Simulation summary

crystal & case & theory & remark & minimum Si–N bond length [Å] & maximum Si–N bond length [Å] & Si–Cl(ads) bond length [Å] \\
\hline
bare β-Si$_{3}$N$_{4}$ (0001) surface & surface Si atom (bonded to 3 N, and to Cl of the adsorbate; 0.2 Å below the adsorbate-free surface's top heavy atom) beside reacted SiHCl3 (split into Cl2HSi (on N and Si) and Cl (on Si)), coverage = 0.67/nm2 & r2SCAN+rVV10 & the surface is metastable, as it has a lower form; other products may be lower & 1.73 & 1.77 & 2.02 \\